Crystal, Space group, Functional, net spin moment [Bohr magnetons per atom]
Ba₂Cs₂Po₂Pt, R3̄m, r²SCAN, 0.00